Simulation summary

Task: estimate the r2SCAN result for orthorhombic Sn2Rh2Sc (space group Pmmn).
Answer: formation energy per atom -0.77 eV atom⁻¹

Task: estimate the r2SCAN result for CsCl-type CuGd.
Answer: formation energy per atom -0.17 eV atom⁻¹

Task: estimate the HSEsol result for SrP (space group P-62m).
Answer: formation energy per atom -1.18 eV atom⁻¹

Task: estimate the r2SCAN result for TlSbSe2 (space group R3m).
Answer: formation energy per atom -0.38 eV atom⁻¹

Task: estimate the r2SCAN result for orthorhombic IrNiEu (space group Imma).
Answer: formation energy per atom -0.42 eV atom⁻¹

Q: What does r2SCAN give for tetragonal AuMn4 (space group I4/mmm)?
A: The formation energy per atom is -0.18 eV atom⁻¹.

Task: estimate the r2SCAN+rVV10 result for orthorhombic VLiK2S4 (space group Fddd).
Answer: formation energy per atom -1.36 eV atom⁻¹

Q: What does HSE06 give for monoclinic CdMgCa4P4 (space group Cm)?
A: The formation energy per atom is -1.09 eV atom⁻¹.